Computed values

[r2SCAN] CuAmS2 (#14): calculated band gap of the insulating spin channel = 2.19 eV
[r2SCAN] KAuZrS3 (#11): calculated Eg^dir = 0.51 eV, calculated energy gap including spin-orbit interaction = 0.53 eV
[r2SCAN] Nd5Ru19P12 (#189): distance between the nearest ruthenium and phosphorus atoms = 2.25 Å, distance between the nearest neodymium and phosphorus atoms = 3.00 Å, distance between the nearest neodymium and ruthenium atoms = 3.06 Å
[r2SCAN] CoPd6Cu (#225): magnetisation μ0M = 0.40 T, P(EF) = -51 %